Calculated properties

* fluorinated wurtzite ZnO(10-10), with 11.9 F per nm², ligand transfer F* + SiCl3(CH3) → Cl* + SiFCl2(CH3), which hands Cl to a top Zn atom (originally bonded to 4 F and 1 O), 1.34 nm² cell: r2SCAN+rVV10 (remark: the surface is metastable, as it has a lower form) Cl-Zn separation at the saddle point (bond formed in the reaction) 2.39 Å, Si-F separation at the saddle point (bond formed in the reaction) 1.78 Å, silicon-chlorine distance in the transition-state geometry, for the bond that breaks 2.40 Å, fluorine-zinc distance in the transition-state geometry, for the bond that breaks 2.24 Å, lower bound on the imaginary frequency of the transition state 53 cm-1